| Formula | Symmetry | Case | Theory | Remark | Result |
|---|---|---|---|---|---|
| BaCuGa2(0 0 1) surface | No. 63 | film thickness 14.2 Å | WC | - | E_vac − E_F 2.62 eV |
| Co5CuAl6(0 1 0) surface | No. 65 | film thickness 18.2 Å | DFT-LDA | doubtful: it includes the strain energy of another functional's geometry | surface energy 2.36 J/m^2 |